Simulation summary

pristine W(110), C atom (in C2H6Al; bonded to 3 H and Al, and to W of the surface) of reacted AlMe2Cl (split into C2H6Al (on W) and Cl (on W)), at a coverage of 0.88/nm² / r2SCAN on r2SCAN+rVV10 geometries (remark: other products may be lower) / Bader charge of C (ground state) -0.74 e / Bader charge of C (with the core hole, counting its charge) -1.40 e / adsorbate's gain of Bader electrons with the core hole (which overstates the charge transfer) 0.67
1 ML H(fcc)/Ru(0001), C atom (in C11H24HfN3, which has no bond to the surface; bonded to 3 H and N; 7.1 Å above the adsorbate-free surface's top heavy atom; one of 5 alike) of reacted HfCp(NMe2)3 (turned into C11H24HfN3 (with H from the slab, with no bond to the surface)), at a coverage of 0.99/nm² / r2SCAN on r2SCAN+rVV10 geometries (remark: other products may be lower) / Bader charge of C (ground state) 0.35 e / range of the initial-state C 1s shifts over the like atoms (highest less lowest) 0.31 eV